First-principles data

C<sub>11</sub>H<sub>19</sub>NO (P2<sub>1</sub>, monoclinic) / r2SCAN+rVV10 shifted to the HSE06 gap / n<sub>∞</sub>: 1.66 / ε<sub>∞</sub>: 2.77 / n at 589 nm: 1.68 / long-wavelength birefringence: 0.129 / birefringence at 589 nm: 0.146 / Abbe number (ν<sub>d</sub>): 43
La<sub>12</sub>Ni<sub>6</sub>P (Im-3, cubic) / r²SCAN / L* (CIELAB colour): 78 / a* value: 2 / CIELAB b*: 2 / metric chroma C*<sub>ab</sub>: 3
BaF<sub>2</sub>INa (P4mm, tetragonal) / r2SCAN+rVV10 / mean Bader effective charge Q<sub>B</sub> of Na: 0.90 e / mean Bader effective charge Q<sub>B</sub> of Ba: 1.62 e / mean Bader effective charge Q<sub>B</sub> of I: -0.78 e / mean Bader effective charge Q<sub>B</sub> of F: -0.86 e
CuLa<sub>4</sub>Pd (P4/mcc, tetragonal) / r²SCAN / calculated bandgap: 0.00 eV
C4H3BrN2O (P21/c) / HSE06 / calculated bandgap: 3.39 eV
BiGe<sub>4</sub>Te<sub>5</sub> (Immm, orthorhombic) / r2SCAN+rVV10 / hyperbolic bandwidth: 0.00 eV / mean interband ε″ (800–2500 nm): 71
Fe<sub>3</sub>Pt<sub>5</sub> (Cmmm, orthorhombic) / r²SCAN (remark: metallic, and in good metals electrons carry most of the heat) / electronic thermal conductivity at 300 K from the Wiedemann–Franz law (PBEsol): 20 W m-1 K-1 / B/G ratio: 2.43 / speed of longitudinal sound waves: 4.64 km/s / shear sound velocity: 2.39 km/s / average sound speed v<sub>avg</sub>: 2.68 km/s / Debye temperature (Θ<sub>D</sub>): 328 K / amorphous limit of the lattice thermal conductivity: 0.89 W m-1 K-1
InPt<sub>2</sub>Zr (Fm-3m, cubic) / r²SCAN / L* (CIELAB colour): 67 / a* value: 2 / CIELAB b*: 2 / metric chroma C*<sub>ab</sub>: 3
CaCuF<sub>4</sub> (Pnc2, orthorhombic) / r²SCAN / local magnetic moment on Cu: 0.77 μ_B
CHfSbZr (P-6m2, hexagonal) / r²SCAN / ε<sub>1</sub> at 633 nm: -4.9 / dielectric loss factor ε″ at 633 nm wavelength: 20
Cs2TcOF5 (I4mm) / r²SCAN / in-plane (ab) electron effective mass: 7.5 m0 / electron effective mass m<sub>e</sub>* along the c direction: 11 m0
calcium perrhenate (CaRe<sub>2</sub>O<sub>8</sub>) (P-3m1, trigonal) / r2SCAN+rVV10 / calculated direct band gap with SOC: 4.40 eV
CaMgPd4Sn2 (R-3m) / r²SCAN / electronic density of states at the Fermi level N(E<sub>F</sub>): 0.36 per eV per atom
MgNi (Pm-3m) / r²SCAN / local magnetic moment on Ni: 0.26 μ_B
C<sub>2</sub>InSSc<sub>4</sub> (P-6m2, hexagonal) / r²SCAN / EFG V<sub>zz</sub> (In): -33.0 ×10²¹ V/m² / quadrupole asymmetry parameter for indium: 0.00 / magnitude of C<sub>Q</sub>(In): 616 MHz / highest ν<sub>NQR</sub>(In): 103 MHz / EFG V<sub>zz</sub> (C): 0.41 ×10²¹ V/m² / quadrupole asymmetry parameter for carbon: 0.00
InLaSe<sub>3</sub>Zn (P2<sub>1</sub>/m, monoclinic) / r2SCAN+rVV10 / number of 5d electrons per lanthanum atom in filled states: 1.8 / number of 4f electrons per lanthanum atom in filled states: 0.2 / centre of gravity of the occupied La 4f states with respect to the top of the valence band: -1.50 eV / number of 3d electrons per zinc atom in filled states: 10 / centre of gravity of the occupied Zn 3d states with respect to the top of the valence band: -6.89 eV / number of 5s electrons per indium atom in filled states: 1.8
NiPt<sub>2</sub>Sr<sub>2</sub> (Immm, orthorhombic) / r²SCAN / EFG V<sub>zz</sub> (Sr): -6.37 ×10²¹ V/m² / quadrupole asymmetry parameter for strontium: 0.77 / magnitude of C<sub>Q</sub>(Sr): 47.0 MHz / highest ν<sub>NQR</sub>(Sr): 7.44 MHz / EFG V<sub>zz</sub> (Ni): 2.38 ×10²¹ V/m² / quadrupole asymmetry parameter for nickel: 0.22
Sc4Rh7Si6 (Im-3m) / r²SCAN / imaginary part of the interband dielectric function at 0.5 eV: 35 / imaginary part of the interband dielectric function at 0.75 eV: 14 / imaginary part of the interband dielectric function at 1 eV: 11 / imaginary part of the interband dielectric function at 1.25 eV: 13 / imaginary part of the interband dielectric function at 1.5 eV: 15 / imaginary part of the interband dielectric function at 2 eV: 24
Bi<sub>3</sub>CaLa<sub>2</sub> (Immm, orthorhombic) / r2SCAN+rVV10 / electronic density of states at the Fermi level N(E<sub>F</sub>): 0.73 per eV per atom
AuCd<sub>2</sub>Li<sub>2</sub> (C2/m, monoclinic) / r²SCAN / electronic density of states at the Fermi level N(E<sub>F</sub>): 0.29 per eV per atom
strontium hexafluorotitanate (SrTiF<sub>6</sub>) (Fm-3m, cubic) / HSE06 / calculated smallest direct gap: 7.16 eV / calculated E<sub>g</sub>^SOC: 7.13 eV
C<sub>4</sub>H<sub>6</sub>N<sub>2</sub>O<sub>4</sub> (P-1, triclinic) / r2SCAN+rVV10 / G: 9.3 GPa / E-modulus: 24.2 GPa / Poisson ratio: 0.31 / ρ: 1.77 g/cm^3 / bulk modulus of elasticity: 17.9 GPa / universal anisotropy index A^U: 8.3
Al<sub>4</sub>LaY (F-43m, cubic) / r²SCAN / imaginary part of the interband dielectric function at 3 eV: 16 / imaginary part of the interband dielectric function at 5 eV: 6.7
Ag<sub>2</sub>AlZn<sub>2</sub> (C2/c, monoclinic) / r²SCAN / mean Bader effective charge Q<sub>B</sub> of Ag: -0.53 e / mean Bader effective charge Q<sub>B</sub> of Zn: 0.05 e / mean Bader effective charge Q<sub>B</sub> of Al: 0.96 e
C<sub>12</sub>H<sub>13</sub>ClN<sub>2</sub>O<sub>3</sub> (P2<sub>1</sub>, monoclinic) / r2SCAN + SOC / spin splitting ΔE<sub>VB</sub>: 0.00 meV / SOC-induced conduction-band spin splitting: 0.00 meV
NbNi<sub>4</sub>Ti<sub>5</sub> (P4/mmm, tetragonal) / r²SCAN / imaginary part of the interband dielectric function at 0.5 eV: 94 / imaginary part of the interband dielectric function at 0.75 eV: 67 / imaginary part of the interband dielectric function at 1 eV: 51 / imaginary part of the interband dielectric function at 1.25 eV: 34 / imaginary part of the interband dielectric function at 1.5 eV: 23 / imaginary part of the interband dielectric function at 2 eV: 16
AmO<sub>7</sub>P<sub>2</sub> (Pca2<sub>1</sub>, orthorhombic) / r²SCAN / depth of the other spin channel's band edge below the valence band maximum: 0.58 eV / CBM offset between the two spin channels: 2.05 eV
Cs<sub>3</sub>La<sub>2</sub>PuS<sub>6</sub> (C2/m, monoclinic) / r2SCAN+rVV10 / calculated smallest direct gap: 1.02 eV / calculated E<sub>g</sub>^SOC: 0.84 eV
O<sub>14</sub>Sr<sub>3</sub>Te<sub>4</sub>U (C2/c, monoclinic) / r²SCAN / EFG V<sub>zz</sub> (U): 79.4 ×10²¹ V/m² / quadrupole asymmetry parameter for uranium: 0.07
Ba2Ga2Sn3 (C2/m) / r²SCAN / number of 5p electrons per barium atom in filled states: 6.0 / DOS-weighted average of E − E<sub>F</sub> over occupied Ba 5p states: -13.90 eV / number of 4s electrons per gallium atom in filled states: 1.2 / DOS-weighted average of E − E<sub>F</sub> over occupied Ga 4s states: -6.60 eV / number of 4p electrons per gallium atom in filled states: 2.4 / DOS-weighted average of E − E<sub>F</sub> over occupied Ga 4p states: -3.26 eV
FeSiV<sub>2</sub> (Ama2, orthorhombic) / r²SCAN / stiffness matrix element C<sub>44</sub>: 151 GPa / stiffness matrix element C<sub>55</sub>: 118 GPa / stiffness matrix element C<sub>66</sub>: 109 GPa
BaNiSb (P2<sub>1</sub>3, cubic) / r2SCAN+rVV10 / plasma frequency: 1.48 eV / root mean square (RMS) electron velocity on the Fermi surface: 2.30 ×10⁵ m/s / figure of merit ρ<sub>0λ</sub>: 56.7 ×10⁻¹⁶ Ω m²